DFT results

When the initial uptake of tricarbonyl(2,3-dimethylbutadiene)ruthenium after the inhibitor acetylacetone (enol) (100 Pa; a full layer wherever it stays) on bare Cu(111) versus methylated amorphous SiO2 (a model of SiOCH), with 2.8 Si-CH3 and 1.4 OH per nm² (precursor at 10 Pa) is calculated with transition-state theory on r²SCAN+rVV10 (no better than guessing on published processes) (remark: this method missed its lab check on sticking probabilities; first steps on ideal surfaces, not a film's selectivity; one patch of a glass that a learned potential made; the limits are for a further step that takes 1 s or no time; the slab may have a lower form; this approach missed its lab check on selectivity; uptake on Cu(111) may be too high; uptake on SiOCH may be too low), the lower estimate of log10 of the relative uptake rate, Cu(111) vs. SiOCH, at T = 150 °C is -9.8, the lower estimate of log10 of the relative uptake rate, Cu(111) vs. SiOCH, at T = 250 °C is -10.6, the lower estimate of log10 of the relative uptake rate, Cu(111) vs. SiOCH, at T = 350 °C is -9.4, the upper bound for the uptake rate on Cu(111) relative to that on SiOCH, as log10, at 150 °C is 1.6, the upper bound for the uptake rate on Cu(111) relative to that on SiOCH, as log10, at 250 °C is 2.7 and the upper bound for the uptake rate on Cu(111) relative to that on SiOCH, as log10, at 350 °C is 3.4.